Simulation summary

tetragonal rubidium tantalate; r²SCAN; net magnetization 0.0 Bohr magnetons per atom
Sc3B3N (C2/m, no. 12); PBEsol; net magnetization 0.0 Bohr magnetons per atom
Sr2Ti2O5 (P4/mmm, no. 123); r²SCAN+U (remark: the magnetic order is undecided); net magnetization 0.0 Bohr magnetons per atom
TlCu3S2 (C2/m); r²SCAN; net magnetization 0.0 Bohr magnetons per atom
CuCdMnPtO6 (Pmmm, no. 47); r²SCAN+rVV10 (remark: the magnetic order is undecided); net magnetization 0.2 Bohr magnetons per atom
Li3Mg2ZnAs3 (I-4m2, no. 119); r²SCAN; net magnetization 0.0 Bohr magnetons per atom
CoTe (cobalt(II) telluride) (P4/nmm, no. 129); r²SCAN; net magnetization 0.0 Bohr magnetons per atom
Na4NbO4 (P2/c, no. 13); r²SCAN; net magnetization 0.0 Bohr magnetons per atom
AlSiTe (R-3m, no. 166); r²SCAN+rVV10; net magnetization 0.0 Bohr magnetons per atom
Mg2HfTiN4 (R-3m); r²SCAN; net magnetization 0.0 Bohr magnetons per atom
Sc3Sb2Te (Cmcm, no. 63); r²SCAN; net magnetization 0.0 Bohr magnetons per atom
HfTi2Nb4Mo (R3m, no. 160); r²SCAN (remark: the magnetic order is undecided); net magnetization 0.0 Bohr magnetons per atom